Zr2TiN (Immm, No. 71) | vdW-DF3-opt2 (remark: doubtful: it includes the strain energy of another functional's geometry) | ΔHf -1.05 eV/atom